Li2Pd2O3 (Immm)
functional: r²SCAN
theoretical density: 5.95 g/cc
energy relative to the most stable decomposition products: 114 meV/atom
crystal binding energy relative to isolated atoms: 3.98 eV/atom

Al₂HLi (P4/nmm)
functional: r²SCAN
calculated E_gap: 0.00 eV

CuNa₃OTe (I4mm)
functional: r²SCAN
electronic dielectric constant: 3.78
lowest optical phonon frequency: 77 cm^-1
top of the phonon spectrum at Γ with the LO–TO correction applied: 664 cm^-1
frequency of Na vibrating in phase with its periodic images: 171 cm^-1

Si4OCl4 (Pm)
functional: r2SCAN+D4 with independent particles and HSE06's gap
difference in optical absorption threshold between polarizations: 2.25 eV

Tm6Zn23 (Fm-3m)
functional: r²SCAN
theoretical density: 8.70 g/cc
energy relative to the most stable decomposition products: 13 meV/atom
Fermi-level density of states: 0.29 per eV per atom

LiSiZn (P-6m2)
functional: r2SCAN+rVV10
V/N: 15.1 A^3/atom

Nb2O4IBr (Pm)
functional: r2SCAN+rVV10
net spin moment: 0.00 μB per atom

F₄MgNa₂ (Pbam)
functional: r2SCAN, of the electrons alone, at long wavelengths
refraction index: 1.361
optical anisotropy Δn: 0.009

TlC4N3 (P-1)
functional: r²SCAN
formation energy from the elements: 0.38 eV/atom

ferroelectric LN
functional: r²SCAN
electronic dielectric constant: 4.90
lowest zone-center optical phonon frequency: 156 cm^-1
top of the phonon spectrum at Γ with the LO–TO correction applied: 889 cm^-1
mean polar phonon frequency: 201 cm^-1
expt.: electronic permittivity 4.5 (single crystal, at 1060 nm, square of refractive index at 1.06 um)

Cs₂GeOSe₂ (C2/m)
functional: r2SCAN+rVV10
formation energy from the elements: -1.38 eV/atom

GdIrH2 (Cmcm)
functional: r²SCAN
calculated E_gap: 0.00 eV